First-principles data

r²SCAN predicts that Na3VO4 (P21/m) has a net magnetization of 0.00 μ_B/atom.

r²SCAN predicts that cubic CsYF3 (Pm-3m) has a net magnetization of 0.17 μ_B/atom.